Simulation summary

A P atom (bonded to 3 Cl) of gaseous phosphorus trichloride (PCl3) (molecule in vacuo) was studied in r2SCAN on r2SCAN+rVV10 geometries, where its Bader charge of P (ground state) equals 1.60 e and its Bader charge of P (with the core hole, counting its charge) equals 1.00 e. P on Os's site at the I2 stacking fault on (0001) in Os (P63/mmc) was studied in r2SCAN meta-GGA, where its Bader charge of P (on the site nearest the fault plane) equals -0.24 e, its distance from P to its nearest atom (on the site nearest the fault plane) equals 2.551 Å, its Bader charge of P (far from the fault) equals -0.21 e, its distance from P to its nearest atom (far from the fault) equals 2.562 Å and its relaxation volume (far from the fault) equals -1.0 Å³.